With HSE06, we obtain for C substituting for O paired with La substituting for Hf in monoclinic HfO2 (P2_1/c, no. 14) (on O bonded to 4 Hf at 2.20 Å on average, magnetization 1 μB per cell at charge -2 and 0 μB per cell at charge -3, not the lowest-energy form at charge -3) (remark: the pair isn't bound at some charges; such energies were too low in their lab check) an Eem for electron capture at q = -2 (vertical, if radiative) of 0.84 eV and a vertical photoionisation energy for electron release from charge state -3 of 2.72 eV. Calculations on Tc on Ti's site in rutile TiO2 (P42/mnm) (net spin 0 μB at charge +3 and 1 μB at charge +2) with HSE06 (remark: depends on the cell's size; the host also self-traps holes; such energies were too low in their lab check) yield a vertical emission energy for radiative hole capture at charge state +2 of 0.15 eV and a Franck-Condon photoionization energy for hole release from charge +3 of 1.97 eV. Calculations on interstitial Zr in monoclinic ZrO2 (P21/c) (net spin 1 μB at charge +3 and 0 μB at charge +2) with HISS (remark: such values missed their lab check) yield an Eem for electron capture at q = +3 (vertical, if radiative) of 0.97 eV and a vertical photoionisation energy for electron release from charge state +2 of 2.59 eV. With DD-r2SCAN, we obtain for W substituting for Hf paired with interstitial H in ordered Hf0.5Zr0.5O2 (Pc, no. 7) (M_tot = 2 μ_B at q = +1, M_tot = 1 μ_B at q = 0, metastable state at q = 0) (remark: a lower electronic state was found; such values missed their lab check) an Eem for electron capture at q = +1 (vertical, if radiative) of 0.13 eV and a vertical photoionisation energy for electron release from charge state 0 of 2.41 eV.